Simulation summary

According to LAK on r2SCAN geometries, an O atom (bonded to 1 In, 1 Ga and 2 Zn; 3.09 Å from the defect) at an O vacancy (charge 0; the missing O was bonded to 1 In, 1 Ga and 2 Zn; nearest metals Ga at 1.5 Å, Zn at 1.7 Å, In at 2.3 Å, Zn at 2.6 Å and Zn at 3.3 Å) in amorphous form of InGaZnO4 (remark: such values missed their lab check; a learned potential made the glass) has a quadrupole coupling C_Q of ¹⁷O of 2.26 MHz.